Computed values

1. Mg2ZrAu2Ga2 in C2/m: DFT-LDA reflectance at 589 nm 48.61 %, refractive index at 589 nm 3.205, extinction coefficient at 589 nm 2.696, refractive index at 193 nm 0.969, extinction coefficient at 193 nm 1.960
2. LaFe2Si in R-3m, (11-20) surface, 6.1 Å film: GGA-PBEsol work function 3.5 eV
3. rhombohedral GaInAg2Ca4 in R-3m, no. 166, (11-20) surface plane, 13.0 Å film: r²SCAN+SOC (remark: doubtful: it includes the strain energy of another functional's geometry) surface energy 0.7 J/m²
4. tetragonal BiSc3Te2 in I4/mmm, no. 139: HSEsol density of states within about 0.2 eV of the Fermi level 0.500 states/eV per atom
5. Cs3SbTe3 in R3m, Pb substituting for Sb, 1 in 4: r²SCAN+rVV10 substitution energy 0.5 eV
6. LaAgGa6 in P4/mmm, neutral Ag vacancy, 32-atom cell: r²SCAN density of states within about 0.4 eV of the Fermi level 0.278 states/eV per atom
7. La2WO6 in Pmn21, (100) surface, 11.0 Å film: GGA-PBEsol surface energy 1.0 J/m²
8. orthorhombic Ni3Rh3Ta2 in Pmmm, no. 47, V_Ta^{0} defect, 32-atom cell: GGA-PBEsol density of states within about 0.4 eV of the Fermi level 0.824 states/eV per atom, spin polarisation near the Fermi level -6.80 %, largest spin moment on one atom 0.155 μB
9. orthorhombic Al4Cu3PdLa2 in C222, no. 21, Ag_Cu defect (4-fold site), 1 in 9: SevenNet-0 (machine-learned potential) substitution energy 0.1 eV
10. monoclinic VMo3S6Se2 in Pm, no. 6, Se_S^{0} defect (site 2 of 6), 24-atom cell, from the pure elements: rVV10 formation energy 0.6 eV
11. LuHCl in R-3m, sheet, 1 layer: vdW-DF-cx computed band gap 0.0 eV
12. Cu6BiAsS8 in F-43m: optB86b-vdW (remark: doubtful: it includes the strain energy of another functional's geometry) formation energy -0.3 eV per atom